Calculated properties

compound  system  functional  remark  harmonic wavenumber [cm-1]  harmonic wavenumber with D in place of H [cm-1]
Si(100)-(2×1), with one H on each dimer atom  band of the Si-Si stretch of Si bonded to three C and Si (mixed with the motion of the slab's own bonds; one mode per cell) at the reacting site after the step Si-H* + SiMe3(NMe2) → Si-SiMe3* + HNMe2, 1.2 nm² cell  r2SCAN+rVV10  the product may have lower forms; less sure, as it couples to atoms that were held  438  425
α-cristobalite SiO2(101) slab bearing 4.9 single silanols (≡Si-OH) per square nanometer of surface  band of the O-H stretch of hydrogen-bonded OH bonded to Si (the higher in wavenumber of 2 such; one mode per cell) at the reacting site after the step O-H* + Hf(MeCp)2Me(OMe) → O-Hf(MeCp)2(OMe)* + CH4, slab model with a cell area of 1.6 nm²  r2SCAN+rVV10  such values missed their lab check in r2SCAN+rVV10; the product may have lower forms  3520  2569